First-principles data

ScPtGe₂As₅ (space group P1, triclinic) was studied in r²SCAN+rVV10, where its E_f equals -0.53 eV per atom.